DFT results

low quartz (SiO₂), Sn on the Si site, charge -1, spin 1/2, about C1 symmetry, nucleus: O with 1 Si at 1.59 Å and 1 Sn at 2.07 Å, 2.07 Å from the atom with the most spin by DD-PBE0 on HSE06 geometries (remark: a lower, rearranged state exists) → ¹⁷O A_iso -124 MHz, b(¹⁷O) in A∥ = a + 2b -31.7 MHz, e²qQ/h for ¹⁷O 3.70 MHz, integrated spin magnetization in the atom's Voronoi volume 0.187 electrons
monoclinic HfO₂ [P2₁/c, #14], Mn on the Hf site, charge -2, spin 5/2, about C1 symmetry, nucleus: O with 3 Hf at 2.10 to 2.19 Å and 1 Mn at 2.22 Å, 2.22 Å from the atom with the most spin, mean of 2 alike by DD-PBE0 on HSE06 geometries → ¹⁷O A_iso -6.19 MHz, b(¹⁷O) in A∥ = a + 2b -0.97 MHz, e²qQ/h for ¹⁷O -0.64 MHz, integrated spin magnetization in the atom's Voronoi volume 0.037 electrons